1. gas-phase dissociative electron attachment e⁻ + Y(OH)(OEt)2 → Y(OEt)2⁻ + OH: ωB97M-V//ωB97X-D3(BJ) (remark: not checked against measurements) thermodynamic energy threshold E_thr at 0 K 4.52 eV